Q: What does DFT-HSE06 give for an As-vacancy defect close to the HfO₂-on-InAs(001) interface (InAs termination: In) (8.1 Å into the InAs from interface 1, the upper cation-terminated (001) face of InAs against HfO2, at a site bonded to 4 In) (remark: one site in one model; this method missed its lab check)?
A: The isotropic hyperfine coupling constant A_iso of the 115In nucleus with the most spin density, charge state 0 is 2474.4 MHz.

Task: estimate the DFT-HSE06 result for a near-interface V_In in a pseudomorphic In₀.₅Ga₀.₅As/InP(001) heterostructure (5.1 Å into the In0.5Ga0.5As from interface 1, at a site bonded to 4 As) (remark: one site in one model; the defect moves or rebonds away from this site; this method missed its lab check).
Answer: isotropic hyperfine coupling constant A_iso of the 115In nucleus with the most spin density, charge state +2 2188.2 MHz